Calculated properties

r²SCAN gives Mg4In3Ga2 (C2/m, monoclinic) an interband ε2 (0.5 eV) of 107, an interband ε2 (0.75 eV) of 90, an interband ε2 (1 eV) of 63, an interband ε2 (1.25 eV) of 51, an interband ε2 (1.5 eV) of 38 and an interband ε2 (2 eV) of 29.